{"formula": "TiNbAl2", "sg": "P4/mmm", "case": "superlattice with 2/2 periodicity", "xc": "BEEF-vdW", "density of states within about 0.4 eV of the Fermi level [states/eV per atom]": 0.705, "Young's modulus (Hill average) [GPa]": 172.5, "elastic constant C11 [GPa]": 261.8, "elastic constant C12 [GPa]": 43.91, "elastic constant C13 [GPa]": 90.19, "elastic constant C33 [GPa]": 198.7}
{"formula": "IrCoSi", "sg": "P4/nmm", "xc": "LDA", "density of states within about 0.4 eV of the Fermi level [states/eV per atom]": 1.147}
{"formula": "dichromium carbide", "sg": "I4/mcm", "xc": "r2SCAN", "density of states within about 0.4 eV of the Fermi level [states/eV per atom]": 0.803}
{"formula": "Y3ZrRh4", "sg": "P4/mmm", "xc": "LDA", "density of states within about 0.4 eV of the Fermi level [states/eV per atom]": 0.577}
{"formula": "Rh3Co", "sg": "Pm-3m", "xc": "TM", "density of states within about 0.4 eV of the Fermi level [states/eV per atom]": 1.319, "spin polarisation near the Fermi level [%]": -8.53, "largest spin moment on one atom [μB]": 1.942}
{"formula": "VRh", "sg": "Cmmm", "xc": "vdW-DF-cx", "density of states within about 0.4 eV of the Fermi level [states/eV per atom]": 0.913}
{"formula": "Sc4Au2TlCd", "sg": "P4/mmm", "case": "1 + 1 superlattice", "xc": "r2SCAN", "density of states within about 0.4 eV of the Fermi level [states/eV per atom]": 0.797}
{"formula": "Mo2RhCu5", "sg": "Amm2", "xc": "r2SCAN+SOC", "density of states within about 0.4 eV of the Fermi level [states/eV per atom]": 0.778}
{"formula": "rock salt zirconium nitride", "xc": "LDA", "density of states within about 0.4 eV of the Fermi level [states/eV per atom]": 0.331}
{"formula": "PtAlIn", "sg": "P4/nmm", "case": "superlattice with 1/1 periodicity", "xc": "WC", "density of states within about 0.4 eV of the Fermi level [states/eV per atom]": 0.381}
{"formula": "Co2CuAl3", "sg": "Cmmm", "xc": "SOGGA", "density of states within about 0.4 eV of the Fermi level [states/eV per atom]": 0.533}
{"formula": "Sr2La2CoRh", "sg": "C2/m", "case": "superlattice with 2/2 periodicity", "xc": "HSE06", "density of states within about 0.4 eV of the Fermi level [states/eV per atom]": 0.712}